Computed values

compound & case & functional & length of the C-H bond before it breaks [Å] \\
\hline
4H-SiC (000$\bar{1}$) surface with all dangling bonds capped by H & reaction H* → H(g) (desorption of a radical) at a surface C atom, cell cross-section 0.98 nm² parallel to the surface & r2SCAN+rVV10 & 1.10 \\
H-covered diamond(111) & reaction H* → H(g) (desorption of a radical) at a surface C atom, cell cross-section 0.88 nm² parallel to the surface & r2SCAN+rVV10 & 1.10 \\